{"compound": "amorphous Bi19Hf18Ti5Te58 oxide", "method": "r²SCAN+rVV10", "remark": "a learned potential made the glass", "ρ [g/cm^3]": 6.603, "Young's modulus E [GPa]": 56.0, "avg. CN of cations": 4.76, "mean nearest-neighbour bond distance [Å]": 2.078, "formation energy per atom (E_form) [eV per atom]": -1.75}
{"compound": "amorphous 37Al2O3·63TiO2", "method": "r²SCAN+rVV10", "remark": "a learned potential made the glass", "ρ [g/cm^3]": 3.551, "Young's modulus E [GPa]": 141, "avg. CN of cations": 5.12, "mean nearest-neighbour bond distance [Å]": 1.877, "formation energy per atom (E_form) [eV per atom]": -3.25}
{"compound": "amorphous 57.1GeO2·33ZrO2·9.9Al2O3", "method": "r²SCAN+rVV10", "remark": "a learned potential made the glass", "ρ [g/cm^3]": 4.336, "Young's modulus E [GPa]": 82.1, "avg. CN of cations": 4.88, "mean nearest-neighbour bond distance [Å]": 1.907, "formation energy per atom (E_form) [eV per atom]": -2.52}
{"compound": "amorphous 67.5SiO2·22.5B2O3·9.9La2O3", "method": "r²SCAN+rVV10", "remark": "a learned potential made the glass", "ρ [g/cm^3]": 2.961, "Young's modulus E [GPa]": 58.3, "avg. CN of cations": 4.10, "mean nearest-neighbour bond distance [Å]": 1.781, "formation energy per atom (E_form) [eV per atom]": -2.95}
{"compound": "amorphous Al42Si35Hf23 oxynitride with 23% N", "method": "r²SCAN+rVV10", "remark": "a learned potential made the glass", "ρ [g/cm^3]": 4.574, "Young's modulus E [GPa]": 136, "avg. CN of cations": 4.61, "mean nearest-neighbour bond distance [Å]": 1.864, "formation energy per atom (E_form) [eV per atom]": -2.73}
{"compound": "amorphous 58SiO2·35SrO·7BaO", "method": "r²SCAN+rVV10", "remark": "a learned potential made the glass", "ρ [g/cm^3]": 3.455, "Young's modulus E [GPa]": 55.1, "avg. CN of cations": 5.20, "mean nearest-neighbour bond distance [Å]": 2.185, "formation energy per atom (E_form) [eV per atom]": -3.16}
{"compound": "amorphous 61.3Al2O3·38.7TiO2", "method": "r²SCAN+rVV10", "remark": "a learned potential made the glass", "ρ [g/cm^3]": 3.393, "Young's modulus E [GPa]": 147, "avg. CN of cations": 4.93, "mean nearest-neighbour bond distance [Å]": 1.850, "formation energy per atom (E_form) [eV per atom]": -3.23}
{"compound": "amorphous 68.4Al2O3·24.6HfO2·7La2O3", "method": "r²SCAN+rVV10", "remark": "a learned potential made the glass", "ρ [g/cm^3]": 4.530, "Young's modulus E [GPa]": 135, "avg. CN of cations": 4.90, "mean nearest-neighbour bond distance [Å]": 1.934, "formation energy per atom (E_form) [eV per atom]": -3.35}